DFT results

With PET-OMAD-S (machine-learned potential), we obtain for orthorhombic Ti2PdSi2 [Immm] (remark: without LO-TO splitting) a highest zone-center phonon frequency of 496 cm⁻¹.